Calculated properties

MS1 gives a Fe_Mo center (next to 2 Mo and 6 V) in V3Mo4 (space group No. 148) (1/16 substitution) a density of states within about 0.4 eV of the Fermi level of 0.649 states/eV per atom.
r²SCAN predicts that YSc7 (space group Fm-3m) has a density of states within about 0.4 eV of the Fermi level of 1.768 states/eV per atom.
r²SCAN gives a two-dimensional (2D) nanosheet of PtV2Te6 a density of states within about 0.4 eV of the Fermi level of 0.472 states/eV per atom, a spin polarisation near the Fermi level of 44.54 % and a largest spin moment on one atom of 1.707 μB.
rev-vdW-DF2 predicts that a Si_Sn center in YRh5SnP2 (space group No. 123) (1/4 substitution) has a density of states within about 0.4 eV of the Fermi level of 0.399 states/eV per atom.
GGA-PBEsol gives N substituting for C (next to 3 Ta and 3 V) in TaVCrC2 (space group R3m) (1 in 14) a density of states within about 0.4 eV of the Fermi level of 0.685 states/eV per atom.
LDA predicts that HfNbSeSTe2 (space group No. 1) (remark: doubtful: the average over energy may be far from the value at the Fermi level itself, and can even change the other way) has a density of states within about 0.4 eV of the Fermi level of 0.498 states/eV per atom.
r²SCAN gives a V_Ni (q = 0) center (site 2 of 5) in NbNi14Zn (space group No. 123) (32 atoms per supercell) a density of states within about 0.4 eV of the Fermi level of 0.921 states/eV per atom, a spin polarisation near the Fermi level of -63.84 %, a net spin moment of the cell of 13.68 μB and a largest spin moment on one atom of 0.982 μB.
HSE gives a V_La (q = 0) center (16-fold site) in La2Pd5Zn2 (space group No. 123) (36 atoms per supercell) a density of states within about 0.4 eV of the Fermi level of 0.306 states/eV per atom.
GGA-PBEsol predicts that Sc5Ag4Tl (space group No. 123) has a density of states within about 0.4 eV of the Fermi level of 0.999 states/eV per atom.
r²SCAN gives a B_i (q = 0) center in VW (space group No. 221) (32 atoms per supercell) a density of states within about 0.4 eV of the Fermi level of 0.785 states/eV per atom.
HSE gives a Zn_Rh (q = 0) center in RhNiZn2 (space group No. 123) (32 atoms per supercell) a density of states within about 0.4 eV of the Fermi level of 0.198 states/eV per atom.
rVV10 gives a Fe_V center in VPt2S6 (space group No. 164) (1/4 substitution) a density of states within about 0.4 eV of the Fermi level of 0.394 states/eV per atom, a spin polarisation near the Fermi level of 27.81 %, a net spin moment of the cell of 5.428 μB and a largest spin moment on one atom of 2.179 μB.